Simulation summary

With rev-vdW-DF2, we obtain for the reaction Ru(CH2CHCHCH2)(PhEt)* → Ru(CH2CHCCH2)(PhEt)* + H* on Ru(10-15) precovered with 1.2 PhEt per nm² (1.69 nm² cell, PhEt: ethylbenzene) (remark: this method missed its lab check on clean surfaces' barriers; it binds differently on the clean surface) an energy of the transition state less that on the clean surface, both relative to the gas of -0.44 eV.
Calculations on H$_{2}$O$_{2}$* decomposition to 2 OH* on the (111) surface of rhodium already carrying 1.9 cyclopentadienyl (Cp) groups per square nanometer (1.57 nm² cell) with r²SCAN+rVV10//rev-vdW-DF2 (remark: the same calculation in rev-vdW-DF2 missed its lab check on clean surfaces' barriers; the slab's lower magnetic state isn't used; the clean surface's value is doubtful; the clean surface's cell may differ in width) yield an energy of the transition state less that on the clean surface, both relative to the gas of -0.03 eV.